monoclinic Al2In2As2SbP [Pm, No. 6] / DFT-LDA / bulk elastic modulus 65 GPa
MnO2, (100) slab, around 9 angstroms thick, outermost oxygen swapped out for selenium / DFT (PBEsol) / net magnetization 1.00 μ_B/atom